Task: estimate the r²SCAN result for Σ5 (210)[001] symmetric tilt grain boundary of Cu3Au-type Al3Sc with substitutional Cu on Sc sites (0.89 solute atoms per nm²) (remark: not checked against measurements).
Answer: minimum E_seg with respect to an equivalent bulk Al3Sc site (negative if bound) -1.24 eV